Calculated properties

crystal  case  theory  net magnetization [Bohr magnetons per atom]
1T-CrTe<sub>2</sub>  2D form, 4 layers  DFT (LDA)  0.81